Computed values

SiO2 on the polar faces of Al0.25Ga0.75N, N atom (bonded to 1 Al at 1.83 Å and 3 Ga at 1.96 to 2.06 Å; 2.8 Å from the defect's centre; 1.2 Å into the Al0.25Ga0.75N from the interface at the metal face (0001) of Al0.25Ga0.75N) at a Ga dangling bond (backed by three N) with added F (charge 0; 0.2 Å into the Al0.25Ga0.75N from the interface at the metal face (0001) of Al0.25Ga0.75N) in a stack by PBEsol ΔSCF on HSE06 geometries (remark: atoms' shifts narrowly missed their lab check; one small model of the interface) → N 1s binding energy shift with respect to the same atom without the defect 0.37 eV, initial-state term of ΔEB(N 1s) relative to the same atom in the defect-free model 0.46 eV, screening part of the defect-induced N 1s core-level shift (same atom, with vs. without the defect) -0.09 eV